* W (Im-3m), randomly distributed Cl_W substitutional defects, 12.0 per 100 lattice sites: DFT (PBEsol) (remark: the lattice partly rebuilt itself on relaxing) minimum interatomic distance r_min for Cl-Cl pairs 2.54 Å, minimum interatomic distance r_min for Cl-W pairs 2.29 Å, minimum interatomic distance r_min for W-W pairs 2.49 Å